Eliashberg theory (on r²SCAN's linear response, with PBEsol's spin-orbit correction) predicts that Hf₃Te₂ in I4/mmm has a thermodynamic critical magnetic field at 0 K of 0 mT.